Computed values

With r2SCAN+rVV10//rev-vdW-DF2, we obtain for the reaction Mo(CH2CHCH2)Cp(CO)2* + H* → MoCp(CO)2* + CH3CHCH2* on Mo(321) (remark: this method puts whole depositions too far uphill) a reaction energy E$_{rxn}$, non-interacting separate adsorbates of -0.33 eV.
Calculations on the reaction Ru(cod)* → Ru* + cod* on Ru(0001) (cod: 1,5-cyclooctadiene) with r2SCAN+rVV10//rev-vdW-DF2 (remark: this method puts whole depositions too far uphill) yield a reaction energy E$_{rxn}$, non-interacting separate adsorbates of -0.27 eV.